Simulation summary

HSE06 gives TiGeO4 (space group I-4m2) (-1% (001) biaxial strain) a theoretical minimum vertical band gap of 4.302 eV.
r²SCAN+SOC predicts that ZrTiPd (space group P4/mmm) has a theoretical electronic band gap of 0.00 eV.